First-principles data

| crystal | space group | system | method | volume [Å³/atom] |
|---|---|---|---|---|
| BaAg2Cd(PO4)2 | C2/m | no spin | r2SCAN meta-GGA | 14 |